DFT results

formula, system, theory, remark, "hydrogenation energy of the interface relative to the stoichiometric one, referenced to H2 at 0 K, uncorrected [eV per H added]"
slab of Pca2_1 Hf0.5Zr0.5O2(111) in contact on both sides with the (111) surface of short-circuited iridium electrodes, "6 cation planes thick, ordered alloy, fcc Ir strained to fit the film, abrupt single-domain model, polarization counted from cubic fluorite, with 1/2 H added for each outermost cation at its top interface, polarized toward the top interface", PBEsol with a finer k-mesh on r²SCAN+rVV10 geometries, not checked against measurements; includes any change in the interface's reconstruction, -0.39
short-circuited RuO2(100)/Pca2_1-Hf0.5Zr0.5O2(001)/RuO2(100) heterostructure with each electrode terminated by its O plane, "8 cation planes thick, ordered alloy, rutile RuO2 strained to fit the film, abrupt single-domain model, polarization counted from cubic fluorite, with 1/2 H added for each outermost cation at its top interface, polarized away from the top interface", spin-polarized r²SCAN+rVV10 on geometries relaxed without spin, not checked against measurements; an energy is sensitive to spin; the reference film became distorted at an interface; includes any change in the interface's reconstruction, -1.31